Simulation summary

crystal & system & method & remark & Ru 3d5/2 XPS peak position on a Fermi-referenced binding-energy scale calibrated with one measured line [eV] & binding energy offset of the ruthenium 3d5/2 photoemission peak from the substrate's own peak [eV] & Ru 3d5/2 BE shift from the substrate line (initial-state part only) [eV] & relaxation contribution to the Ru 3d5/2 chemical shift with respect to the substrate peak [eV] \\
\hline
clean Ru(0001) surface & surface Ru atom (bonded to 9 Ru, and to N of the adsorbate; level with the adsorbate-free surface's top heavy atom) beside intact adsorbed aniline, at a coverage of 0.99/nm² & r²SCAN ΔSCF on r²SCAN+rVV10 geometries & its lab check passed, but had no case like this & 279.84 & -0.15 & -0.14 & -0.01 \\